Simulation summary

Formula  System  Method  Remark  Result
free-standing wurtzite (P6_3mc) GaN(0001) slab with 3 cation layers  bare, faces named by its polarization as cut  HSE06 on r2SCAN+rVV10 geometries  not checked against measurements; the film left that phase as it relaxed, and what it became depends on the search  slab energy in excess of the bulk crystal divided by the total area of both surfaces 1.741 J m-2; excess energy over wurtzite bulk (P63mc) 636.2 meV per cation; vacuum level on the side the polarization points toward minus that on the opposite side 0.00 eV
unsupported c-HfO2(111) film (P-43m, 5 cation layers)  at -6% biaxial strain, bare, held to its symmetry  PBEsol on r2SCAN+rVV10 geometries  not checked against measurements; includes the effect of the field from its faces' net charge; keeps its phase only while its symmetry is held  slab excess energy over the equally strained bulk, divided by the combined area of both faces 0.718 J m-2; energy relative to the unstrained bulk monoclinic (P21/c) phase 481.2 meV per cation
freestanding ZrO2 membrane with (111) faces and 5 cation layers, derived from the polar oIII polymorph (Pca2_1)  polar axis [001], 1 added O (peroxo) per side per 46 Å² cell  r2SCAN+rVV10  not checked against measurements; includes the effect of the field from its faces' net charge; it may have no barrier to the lower form; only metastable  surface excess energy per unit area relative to the parent crystal and gaseous O2 at 0 K, averaged over both sides 1.674 J m-2; energy with respect to the bulk monoclinic (P21/c) phase and isolated O2 at 0 K 512.7 meV per cation; surface peroxide formation energy E_f per extra O atom (bare slab reference, O2 reservoir, negative if favorable) 0.242 eV; energy relative to the most stable structure found for this film 36 meV per cation
free-standing wurtzite (P6_3mc) ZnO(0001) slab with 5 cation layers  bare, faces named by its polarization as cut  PBEsol on r2SCAN+rVV10 geometries  not checked against measurements; the film left that phase as it relaxed, and what it became depends on the search  slab energy in excess of the bulk crystal divided by the total area of both surfaces 1.355 J m-2; excess energy over wurtzite bulk (P63mc) 305.7 meV per cation; vacuum level on the side the polarization points toward minus that on the opposite side -0.02 eV
a free-standing (101) film of 8 cation layers cut from polar orthorhombic (Pca21) Hf0.5Zr0.5O2  polar axis c, Hf and Zr in alternate planes, at +3% biaxial strain, with 1 × (OH⁻ added on the positive face and H⁺ added on the negative face) per 39 Å² cell  one-shot HSE06 on r2SCAN+rVV10 orbitals and geometries  not checked against measurements; includes the effect of the field from its faces' net charge  excess energy per surface area (mean of both faces, relative to the equally strained crystal and free H2O at 0 K) 1.142 J/m²; energy relative to the bulk monoclinic (P21/c) phase without strain and free H2O at 0 K 475.1 meV per cation; E_ads per charge pair put on the faces of the bare film by taking up H2O (negative if favourable) -2.188 eV
free-standing wurtzite (P6_3mc) AlN(0001) slab with 6 cation layers  (2×2) cell, Cl⁻(ads) on the + face, H⁺(ads) on the − face, 2 of each per 33 Å²  r2SCAN on r2SCAN+rVV10 geometries  not checked against measurements; includes the effect of the field from its faces' net charge  surface excess energy per unit area relative to the parent crystal and gaseous HCl at 0 K, averaged over both sides 0.921 J m-2; energy relative to bulk wurtzite (P63mc) and isolated HCl at 0 K 159.7 meV per cation; E_ads per charge pair put on the faces of the bare film by taking up HCl (negative if favourable) -6.052 eV